First-principles data

Compound	Symmetry	System	Functional	Remark	Result
NiAs-type TiSe	P63/mmc	V substituting for Ti, 1 in 18	r2SCAN+SOC	-	electronic DOS in a window of about ±0.4 eV centered on the Fermi energy 0.690 states/eV per atom
Ti2WSi2	P4/mbm	neutral W vacancy, 30-atom cell	DFT-LDA	-	electronic DOS in a window of about ±0.4 eV centered on the Fermi energy 0.524 states/eV per atom
NbW2SnS8	P3m1, No. 156	bismuth replacing tungsten (site 2 of 2), 1 in 6	HSE	-	electronic DOS in a window of about ±0.4 eV centered on the Fermi energy 0.264 states/eV per atom
L12 NbRh3	-	platinum replacing rhodium, 3.7% Pt	HSE	-	electronic DOS in a window of about ±0.4 eV centered on the Fermi energy 0.386 states/eV per atom
Sn3Si5C6Ge2	P1, No. 1	-	r²SCAN	-	electronic DOS in a window of about ±0.4 eV centered on the Fermi energy 0.138 states/eV per atom
HfPd4Al3	R-3m, No. 166	-	rev-vdW-DF2	-	electronic DOS in a window of about ±0.4 eV centered on the Fermi energy 0.451 states/eV per atom
Y2HfIr3	P4/mmm	neutral Hf-on-Y antisite, 24-atom cell	GGA-PBEsol	-	electronic DOS in a window of about ±0.4 eV centered on the Fermi energy 0.581 states/eV per atom
TiCrIr6	P-6m2, No. 187	-	r2SCAN+rVV10	doubtful: a missing or small moment may come from starting with too little spin, or none	electronic DOS in a window of about ±0.4 eV centered on the Fermi energy 0.561 states/eV per atom
La4PoTe3	Pm-3m, No. 221	neutral lanthanum-site vacancy (next to 6 Te), 32-atom cell	GGA-PBEsol	-	electronic DOS in a window of about ±0.4 eV centered on the Fermi energy 0.660 states/eV per atom
Pd6AuZn	P4/mmm, No. 123	-	GGA-PBEsol	-	electronic DOS in a window of about ±0.4 eV centered on the Fermi energy 0.929 states/eV per atom
Hf3Fe2Ni	P4/mmm	Pt substituting for Ni, 1 in 4	HSE	doubtful: the average over energy may be far from the value at the Fermi level itself, and can even change the other way	electronic DOS in a window of about ±0.4 eV centered on the Fermi energy 0.423 states/eV per atom
Mg2Rh	I4/mmm	neutral Rh vacancy, 27-atom cell	SG4	-	electronic DOS in a window of about ±0.4 eV centered on the Fermi energy 0.366 states/eV per atom
YMnCo4	F-43m, No. 216	cadmium replacing manganese, 1 in 4	GGA-PBEsol	-	electronic DOS in a window of about ±0.4 eV centered on the Fermi energy 1.103 states/eV per atom; spin polarization near E_F -61.31 %; M_tot per cell 32.91 Bohr magnetons; highest spin moment of any atom 3.696 Bohr magnetons
Co2ZrSi2	I4/mmm, No. 139	cadmium replacing cobalt, 10% Cd	HSE	-	electronic DOS in a window of about ±0.4 eV centered on the Fermi energy 0.349 states/eV per atom
Ca5Au4In	P4/mmm, No. 123	platinum replacing gold (site 2 of 2), 1 in 16	r²SCAN	-	electronic DOS in a window of about ±0.4 eV centered on the Fermi energy 0.525 states/eV per atom
W4C3	I4/mmm, No. 139	neutral carbon-site vacancy (site 2 of 2), 35-atom cell	HSE	-	electronic DOS in a window of about ±0.4 eV centered on the Fermi energy 0.337 states/eV per atom
ScHfRuNi	F-43m, No. 216	gold replacing ruthenium, 1 in 8	r²SCAN	-	electronic DOS in a window of about ±0.4 eV centered on the Fermi energy 0.666 states/eV per atom
IrPtSi4	Fddd, No. 70	gallium replacing silicon, 1 in 16	r2SCAN+SOC	-	electronic DOS in a window of about ±0.4 eV centered on the Fermi energy 0.237 states/eV per atom
Mo3ReS4Se4	P3m1, No. 156	iodine replacing selenium (site 3 of 4), 1 in 12	TM	-	electronic DOS in a window of about ±0.4 eV centered on the Fermi energy 0.456 states/eV per atom
Cu2Al3	P-3m1	Ni substituting for Al (11-fold site), 1 in 18	r²SCAN	-	electronic DOS in a window of about ±0.4 eV centered on the Fermi energy 0.228 states/eV per atom
Mg5Ta3N8	R-3m, No. 166	neutral oxygen interstitial defect, 32-atom cell	HSE	-	electronic DOS in a window of about ±0.4 eV centered on the Fermi energy 0.128 states/eV per atom
D0a NbPt3	-	-	optB88-vdW	-	electronic DOS in a window of about ±0.4 eV centered on the Fermi energy 0.601 states/eV per atom
ScNbPd14	P4/mmm, No. 123	neutral palladium-site vacancy (site 1 of 5), 32-atom cell	r²SCAN	-	electronic DOS in a window of about ±0.4 eV centered on the Fermi energy 0.957 states/eV per atom
Ti4MoRu3	P4/mmm	-	r2SCAN+rVV10	-	electronic DOS in a window of about ±0.4 eV centered on the Fermi energy 0.540 states/eV per atom